DFT results

* ZrTaW4 in #186: GGA-PBEsol vL (polycrystal) 4.784 km s⁻¹, transverse acoustic velocity vT in polycrystalline form 2.336 km s⁻¹, elastic Debye temperature θD 300.2 K
* V2Sn2S5Se3 in Pm, Cl substituting for Se (site 2 of 3), 1 in 6: PET-OMat-S (machine-learned potential) (remark: doubtful: it includes the strain energy of another functional's geometry) energy of substitution -1.46 eV